Calculated properties

- hydroxylated monoclinic HfO<sub>2</sub> (-111) facet with 2.3 terminal OH and 2.3 μ-OH groups per nm², F atom (bonded to Si, and to Hf of the surface; one of 2 alike) of intact adsorbed SiF4, coverage 0.76 × 10¹⁴ cm⁻²: PBEsol ΔSCF on r²SCAN+rVV10 geometries (remark: not checked against measurements) ΔE<sub>B</sub>(F 1s) relative to Si-bonded F in SiF<sub>4</sub> gas -3.84 eV
- α-cristobalite SiO<sub>2</sub>(101) surface with 4.9 Si-CH<sub>3</sub> groups per nm², F atom (in FXe; bonded to Xe) of reacted XeF2 (split into CH3FXe (with CH3 from the slab, with no bond to the surface) and F (on Si)), coverage 0.61 × 10¹⁴ cm⁻²: HSE06 ΔSCF on r²SCAN+rVV10 geometries (remark: not checked against measurements; other products may be lower) ΔE<sub>B</sub>(F 1s) relative to Xe-bonded F in XeF<sub>2</sub> gas -4.30 eV
- diamond cubic Si (space group Fd-3m), interstitial F next to interstitial F, charge 0, atom: F with 2 Si at 1.74 to 2.13 Å and 1 F at 2.19 Å, part of the defect: r²SCAN ΔSCF (remark: such values missed their lab check, which had only other elements; one k-point can split like atoms by about 0.3 eV) F 1s binding energy minus that of interstitial fluorine in charge state +1 -2.18 eV, F 1s initial-state CLS vs. F_i (q = +1) -1.92 eV, final-state screening term in ΔE<sub>B</sub>(F 1s) relative to F_i(q = +1) -0.26 eV
- amorphous InGaZnO<sub>4</sub> with 6.9 OH groups/nm², F atom (bonded to In of the surface; F-surface In 2.09 Å) of reacted ClF3 (split into ClF2O (with O from the slab, on In) and F (on In)), coverage 0.86 × 10¹⁴ cm⁻²: HSE06 ΔSCF on r²SCAN+rVV10 geometries (remark: not checked against measurements; one small patch, and a learned potential made the glass; the surface is metastable, as it has a lower form; other products may be lower) chemical shift ΔE<sub>b</sub> of the F 1s photoelectron line against its mean position for the different Cl-bonded F atoms in ClF<sub>3</sub> vapour -5.40 eV
- bare (0001)-oriented ruthenium surface, F atom (in F5Mo; bonded to Mo) of the adsorbed product of the step MoF6 → MoF5* + F*, coverage 0.99 × 10¹⁴ cm⁻²: RPBE ΔSCF on r²SCAN+rVV10 geometries (remark: not checked against measurements; the product may have lower forms) F 1s binding energy plus the adsorbate-free surface's work function minus the 1s binding energy of F bonded to Mo in gaseous MoF<sub>6</sub> -4.09 eV
- alpha-Al2O3 (space group R-3c), F on O's site next to interstitial H, charge -2, atom: F with 2 Al at 1.71 to 1.83 Å and 1 O at 2.22 Å, part of the defect: r²SCAN ΔSCF (remark: such values missed their lab check, which had only other elements) F 1s binding energy minus that of fluorine substituting for oxygen in charge state +1 -3.55 eV, initial-state F 1s binding-energy shift with respect to the F_O defect with charge +1 -3.62 eV, final-state relaxation contribution to the F 1s BE shift (reference: F on the O sublattice at charge +1) 0.07 eV
- bare, unpassivated (110) RuAl, F atom (in C2H6FSi; bonded to Si, and to Ru of the surface) of reacted SiMe3F (split into C2H6FSi (on Ru) and CH3 (on Ru)), coverage 1.00 × 10¹⁴ cm⁻²: r²SCAN ΔSCF on r²SCAN+rVV10 geometries (remark: not checked against measurements; other products may be lower) core-level F 1s binding-energy shift (relative to F bonded to Si in gaseous SiMe3F, after adding the adsorbate-free surface's work function) -2.01 eV, initial-state part of the F 1s shift (relative to F bonded to Si in gaseous SiMe3F, after adding the adsorbate-free surface's work function) 1.10 eV, final-state (screening) part of the F 1s shift (relative to F bonded to Si in gaseous SiMe3F, after adding the adsorbate-free surface's work function) -3.11 eV
- TiN(111), with a full layer of O in the places of the next N, and H on one O in three, F atom (bonded to Ti of the surface; accepting an H bond from O) of reacted NF3 (split into F2N (on Ti) and F (on Ti)), coverage 1.08 per nm²: RPBE ΔSCF on r²SCAN+rVV10 geometries (remark: not checked against measurements; an idealized termination; other products may be lower) F 1s binding energy plus the adsorbate-free surface's work function minus the 1s binding energy of F bonded to N in gaseous NF<sub>3</sub> -6.80 eV
- bare (110)-oriented molybdenum surface, F atom (bonded to 3 Mo of the surface) of reacted HF (split into F (on Mo) and H (on Mo)), coverage 0.89 × 10¹⁴ cm⁻²: r²SCAN ΔSCF on r²SCAN+rVV10 geometries (remark: not checked against measurements; other products may be lower) F 1s binding energy plus the adsorbate-free surface's work function minus the 1s binding energy of F bonded to H in gaseous HF -5.04 eV, F 1s initial-state shift vs. H-bound F in HF(g), adsorbate-free surface work function added 0.71 eV, final-state component ΔE<sub>final</sub> of the F 1s shift from F bonded to H in HF gas, after addition of the work function of the surface without adsorbate -5.75 eV
- (2×2) phase of fcc-site O on Ir(111) at 1/4 ML coverage, F atom (bonded to Si; one of 2 alike) of intact adsorbed SiF2, coverage 0.98 × 10¹⁴ cm⁻²: RPBE ΔSCF on r²SCAN+rVV10 geometries (remark: not checked against measurements; a bond of the surface opens) F 1s binding energy plus the adsorbate-free surface's work function minus the 1s binding energy of F bonded to Si in gaseous SiF<sub>2</sub> -2.79 eV